Within r²SCAN, the (0 1 5) facet of FeNi$_{2}$ [No. 71] is found to have a surface energy per unit area of 2.44 J m⁻².

AgIn$_{2}$ [No. 225] was studied in r²SCAN, where its bulk modulus K equals 55 GPa.

Within r²SCAN, Li$_{8}$Mn$_{4}$O$_{11}$ [No. 1] is found to have a highest magnetic moment on any atom of 2.99 Bohr magnetons, a μ_0M_s of 0.00 T and an E(lowest non-FM order) − E(FM) of -95 meV per magnetic atom.

Within r2SCAN+rVV10, Ga2GeSiSb2 [P3m1] is found to have a bulk modulus K of 61 GPa.

MnFeB$_{2}$ [No. 26] was studied in r²SCAN, where its formation energy equals -0.37 eV atom⁻¹.

Within r2SCAN+rVV10, ZrMo$_{2}$O$_{8}$ [No. 164] (remark: without LO-TO splitting) is found to have an ω$_{max}$(Γ) of 1017 cm-1.

Within r²SCAN, Sr$_{3}$Au$_{4}$Ga$_{4}$ [No. 71] is found to have a formation energy of -0.67 eV atom⁻¹.

HgHf$_{4}$N$_{3}$ [No. 194] was studied in r²SCAN, where its ρ$_{calc}$ equals 14.15 g/cm3, its decomposition energy ΔE$_{d}$ (compound minus competing phases) equals 22 meV per atom, its atomization energy per atom equals 6.51 eV atom⁻¹ and its total DOS at the Fermi energy equals 0.34 per eV per atom.